Calculations on the reaction O-Mn(EtCp)* + H2O → O-Mn(OH)* + EtCpH (co-reactant's ligand exchange; following O-H* + Mn(EtCp)2 → O-Mn(EtCp)* + EtCpH; the grafted Mn is bonded to one O and one OH of the surface) on hydroxylated (101) surface of α-cristobalite SiO2, 4.9 OH nm⁻², all single silanols (lateral cell area of 1.63 nm²) with transition-state theory on r2SCAN+rVV10 (remark: this method missed its lab check on barriers; the products lie above the transition state) yield a log10 of the rate constant of crossing the barrier in s⁻¹ (from the adsorbed state, 300 °C) of 7.5 and a log10 of the rate constant of crossing the barrier in s⁻¹ (from the adsorbed state, 400 °C) of 8.2.